[HISS] H interstitial defect in the vicinity of the monoclinic HfO2(001)/a-SiO2 interface, 2.3 Å into the monoclinic HfO2 from interface 2, bonded to 1 O at charge +1, bonded to 2 Hf at charge -1 (remark: one site in one model; a metastable level in HSE06; its depth differs with its charge; the same calculation in HSE06 missed its lab check): height of the 0/-1 charge-state transition level above the valence band maximum of monoclinic HfO2 = 2.80 eV